Computed values

According to SevenNet-0 (machine-learned potential), Hf₂TiC₃ (Immm) has a mean atomic volume of 12 Å^3/atom.
At the DFT-PBEsol level, the (112̄0) surface plane of millerite (NiS) (R3m) (t_film = 9.4 Å) shows a work function Φ of 5.3 eV.
According to r²SCAN+D3(BJ), a nanosheet of Sb₆SSe₄Te₄ (Cm) (2 monolayers) (remark: doubtful) has an electron affinity χ of 4.8 eV.
At the DFT-r2SCAN level, TaNi₃ (Pmmn) shows a density of electronic states g(E) within roughly 0.4 eV on either side of the Fermi level of 0.599 states/eV per atom.